{"compound": "tetragonal iridium dioxide (IrO2)", "space_group": "No. 136", "system": "Ar_{i} diffusion, [001] direction (fastest transport), Ar partial pressure 1 bar, extrapolated from infinite dilution, compounds not considered", "method": "r2SCAN+rVV10 + harmonic transition-state theory on rescaled r2SCAN geometries and vibrations", "remark": "not checked against measurements; the small cell strains the saddle, raising its energy", "log10 of the permeability in atoms/(m s) (100 °C)": -109.1, "log10 of the permeability in atoms/(m s) (400 °C)": -53.9, "log10 of the permeability in atoms/(m s) (800 °C)": -28.2}
{"compound": "amorphous InZnO_x (In/Zn = 5/1)", "system": "In atom (neighbours O at 2.15, 2.21, 2.21, 2.25, 2.28 and 2.32 Å; nearest metal Zn at 3.23 Å; 6.36 Å from the defect) at an O vacancy holding one H (charge 0; as H on metal; the missing O was bonded to 4 In; nearest metals In at 1.8 Å, In at 2.4 Å, In at 2.7 Å, In at 2.7 Å and Zn at 3.4 Å)", "method": "LAK on r2SCAN geometries", "remark": "not checked against measurements; a learned potential made the glass; it may ionize in a larger cell; the isotropic part lacks core polarization; this form is never the stable one in HSE06", "isotropic ¹¹⁵In hyperfine coupling [MHz]": 45.1, "principal ¹¹⁵In hyperfine value (smallest in size) [MHz]": 43.7, "principal ¹¹⁵In hyperfine value (middle in size) [MHz]": 43.7, "principal ¹¹⁵In hyperfine value (largest in size) [MHz]": 47.8}
{"compound": "tungsten (110) surface with a half-monolayer (2×1) oxygen overlayer in threefold hollow sites, after adsorption of 10.6 fluorine atoms per square nanometer", "system": "surface unit cell of 1.13 nm²", "method": "r2SCAN+rVV10", "remark": "a rebuilt layer, which a real surface needn't reach; from a provisional projection", "mean ICOHP of the intact back bonds to O before the modification (lifted surface W bonded to 5 F of the added atoms) [eV]": -4.43, "mean ICOHP of the intact back bonds to O after the modification (lifted surface W bonded to 5 F of the added atoms) [eV]": -6.46}
{"compound": "wurtzite AlN", "space_group": "P63mc", "system": "Ga on Al's site next to Zr on Al's site, charge 0, spin 1/2, about Cs symmetry, nucleus: Al with 4 N at 1.85 to 1.90 Å, 3.21 Å from the atom with the most spin, mean of 2 alike", "method": "PBEsol on HSE06 geometries", "net spin on the atom (in its Voronoi cell) [electrons]": 0.008}